formula  case  functional  remark  quadrupole coupling C_Q of ¹⁷O [MHz]
low-density a-InGaZnO₄ (ρ = 5.24 g/cm³)  O atom (bonded to 1 In and 2 Ga; 3.75 Å from the defect) at an O vacancy (charge +2; the missing O was bonded to 1 In and 2 Ga; nearest metals Ga at 1.9 Å, Ga at 2.0 Å, In at 2.6 Å, In at 3.0 Å and Zn at 3.5 Å)  HSE06 on r²SCAN geometries  such values missed their lab check; a learned potential made the glass  5.68